Simulation summary

| crystal | space group | system | method | result |
|---|---|---|---|---|
| Fe5Pt2 | C2/m | - | PBEsol+SOC | average DOS within approximately ±0.2 eV of the Fermi level 0.865 states/eV per atom; maximum spin magnetic moment on a single atom 2.725 μ_B; maximum absolute local orbital moment 0.069 μ_B |
| TiTaV2C4 | C2/m | on the lattice of HfTaV2C4 | DFT-PBEsol | average DOS within approximately ±0.2 eV of the Fermi level 0.481 states/eV per atom |